First-principles data

Compound & Case & Functional & Remark & Result \\
\hline
Ca-substituted perovskite SrTiO3 (4 Ca on Sr sites per 8 formula units) & epitaxial (001) film, in-plane biaxial strain of -1%, single quasirandom supercell in space group Pm, a ≤ b in pseudocubic notation & DFT-LDA & not checked against measurements; the perovskite cell's tilts and polarity may come from its cation order; for one orientation of the dopants & mean bond angle at the anions that join octahedra 159.8 degrees; largest deviation of a cell angle from 90° 0.1 degrees \\
perovskite PrAlO3 & stress-free, space group R-3c, pseudocubic axes a ≤ b ≤ c & DFT (PBEsol) & not checked against measurements & mean bond angle at the anions that join octahedra 165.0 degrees; largest deviation of a cell angle from 90° 0.4 degrees \\
perovskite KNbO3 & stress-free, space group R3m, pseudocubic axes a ≤ b ≤ c & DFT (PBEsol) & not checked against measurements; one mode may be slightly unstable & mean bond angle at the anions that join octahedra 171.8 degrees; largest deviation of a cell angle from 90° 0.1 degrees \\
SrSnO3 (perovskite) & Pnma (No. 62), unstressed, pseudo-cubic axes ordered a ≤ b ≤ c & DFT-LDA & not checked against measurements & mean bond angle at the anions that join octahedra 155.6 degrees; largest deviation of a cell angle from 90° 0.3 degrees \\
SrZrO3 (perovskite) & Pnma (No. 62), unstressed, pseudo-cubic axes ordered a ≤ b ≤ c & DFT-LDA & not checked against measurements & mean bond angle at the anions that join octahedra 154.1 degrees; largest deviation of a cell angle from 90° 0.6 degrees \\
Ruddlesden-Popper-type Ca3Ti2O7 & sp. gr. Cmc21, zero external stress, indexed on the ideal Ruddlesden-Popper cell, b ≥ a & DFT (PBEsol) & not checked against measurements & mean bond angle at the anions that join octahedra 155.5 degrees; largest deviation of a cell angle from 90° 0.6 degrees \\
CdTiO3 (perovskite) & stress-free, space group Pna21, pseudocubic axes a ≤ b ≤ c & DFT-LDA & not checked against measurements & mean bond angle at the anions that join octahedra 148.3 degrees; largest deviation of a cell angle from 90° 1.4 degrees \\
Ruddlesden-Popper-type Ba3Sn2O7 & zero-stress I4/mmm geometry, axes as in the high-symmetry RP parent cell, a ≤ b & DFT-LDA & not checked against measurements & mean bond angle at the anions that join octahedra 178.8 degrees \\